[DFT-r2SCAN] TaNb14Ga (P4/mmm): reflectivity (450 nm) = 53 %, reflectivity (550 nm) = 58 %, reflectivity (633 nm) = 67 %, reflectivity (650 nm) = 67 %
[DFT-r2SCAN] Ag5Al2 (C2/m): reflectivity (450 nm) = 64 %, reflectivity (550 nm) = 68 %, reflectivity (633 nm) = 69 %, reflectivity (650 nm) = 70 %
[DFT-r2SCAN] Zn4Ga (C2/m): reflectivity (450 nm) = 79 %, reflectivity (550 nm) = 77 %, reflectivity (633 nm) = 77 %, reflectivity (650 nm) = 77 %
[r2SCAN+rVV10] La5Sn2N2 (P4/mmm): reflectivity (450 nm) = 42 %, reflectivity (550 nm) = 44 %, reflectivity (633 nm) = 42 %, reflectivity (650 nm) = 42 %
[DFT-r2SCAN] Y3RhPt2Al2Sn (Amm2): reflectivity (450 nm) = 47 %, reflectivity (550 nm) = 47 %, reflectivity (633 nm) = 48 %, reflectivity (650 nm) = 48 %
[DFT-r2SCAN] CeNi5B2 (Immm): reflectivity (450 nm) = 60 %, reflectivity (550 nm) = 63 %, reflectivity (633 nm) = 65 %, reflectivity (650 nm) = 65 %
[DFT-r2SCAN] SrPdGe (I4_1md): reflectivity (450 nm) = 48 %, reflectivity (550 nm) = 51 %, reflectivity (633 nm) = 50 %, reflectivity (650 nm) = 49 %
[DFT-r2SCAN] MgTaRuRh (F-43m): reflectivity (450 nm) = 51 %, reflectivity (550 nm) = 46 %, reflectivity (633 nm) = 52 %, reflectivity (650 nm) = 53 %
[DFT-r2SCAN] CaPtZn2Ge (Imm2): reflectivity (450 nm) = 44 %, reflectivity (550 nm) = 57 %, reflectivity (633 nm) = 66 %, reflectivity (650 nm) = 66 %
[DFT-r2SCAN] Hf12In3Bi (P4/mmm): reflectivity (450 nm) = 50 %, reflectivity (550 nm) = 54 %, reflectivity (633 nm) = 60 %, reflectivity (650 nm) = 60 %
[DFT-r2SCAN] Li3AmP2 (P-3m1): reflectivity (450 nm) = 27 %, reflectivity (550 nm) = 23 %, reflectivity (633 nm) = 24 %, reflectivity (650 nm) = 24 %
[DFT-r2SCAN] Co3Al3Si4 (Im-3m): reflectivity (450 nm) = 41 %, reflectivity (550 nm) = 45 %, reflectivity (633 nm) = 49 %, reflectivity (650 nm) = 49 %
[DFT-r2SCAN] Ba2PdTaO6 (Fm-3m): reflectivity (450 nm) = 18 %, reflectivity (550 nm) = 16 %, reflectivity (633 nm) = 11 %, reflectivity (650 nm) = 11 %
[DFT-r2SCAN] Sr2Au17 (R-3m): reflectivity (450 nm) = 45 %, reflectivity (550 nm) = 57 %, reflectivity (633 nm) = 74 %, reflectivity (650 nm) = 75 %
[DFT-r2SCAN] ZrPd4Zn3 (R-3m): reflectivity (450 nm) = 47 %, reflectivity (550 nm) = 48 %, reflectivity (633 nm) = 48 %, reflectivity (650 nm) = 49 %
[DFT-r2SCAN] HfRu6Al5 (Immm): reflectivity (450 nm) = 39 %, reflectivity (550 nm) = 33 %, reflectivity (633 nm) = 38 %, reflectivity (650 nm) = 41 %
[DFT-r2SCAN] CaCoPN (P4/nmm): reflectivity (450 nm) = 31 %, reflectivity (550 nm) = 30 %, reflectivity (633 nm) = 25 %, reflectivity (650 nm) = 24 %
[DFT-r2SCAN] Ca2Ir7Al12 (P-6): reflectivity (450 nm) = 42 %, reflectivity (550 nm) = 49 %, reflectivity (633 nm) = 52 %, reflectivity (650 nm) = 52 %
[DFT-r2SCAN] Sc3Ru2Zn (P-3m1): reflectivity (450 nm) = 42 %, reflectivity (550 nm) = 46 %, reflectivity (633 nm) = 49 %, reflectivity (650 nm) = 49 %
[DFT-r2SCAN] ordered SrZn2In1.5Ga0.5 (P-4m2): reflectivity (450 nm) = 53 %, reflectivity (550 nm) = 56 %, reflectivity (633 nm) = 56 %, reflectivity (650 nm) = 56 %
[DFT-r2SCAN] CuAg8In2 (C2/m): reflectivity (450 nm) = 67 %, reflectivity (550 nm) = 75 %, reflectivity (633 nm) = 79 %, reflectivity (650 nm) = 81 %
[DFT-r2SCAN] Sr2LaPt4Sn3 (P-4m2): reflectivity (450 nm) = 44 %, reflectivity (550 nm) = 49 %, reflectivity (633 nm) = 55 %, reflectivity (650 nm) = 55 %
[DFT-r2SCAN] Ti6CBi (R-3m): reflectivity (450 nm) = 52 %, reflectivity (550 nm) = 59 %, reflectivity (633 nm) = 58 %, reflectivity (650 nm) = 58 %
[DFT-r2SCAN] ZrNb2Ru3 (P4/mmm): reflectivity (450 nm) = 60 %, reflectivity (550 nm) = 53 %, reflectivity (633 nm) = 52 %, reflectivity (650 nm) = 52 %